| formula | space group | case | method | result |
|---|---|---|---|---|
| Y5Hf3N8 | R-3m | - | DFT-PBEsol | formation energy per atom -1.91 eV per atom |
| rock-salt LuBi | Fm-3m | - | r2SCAN+rVV10 | G-modulus 41 GPa; Young's modulus 101 GPa |
| chalcopyrite CdGeAs2 | I-42d | interstitial Ni | r2SCAN, against HSE06's band edges | donor ionisation energy (EC − ED) 0.31 eV; depth of the deepest CTL from the closest band edge 0.13 eV |
| RbSc3S4 | P63/mmc | - | DFT-r2SCAN | V/N 20.8 Å^3/atom |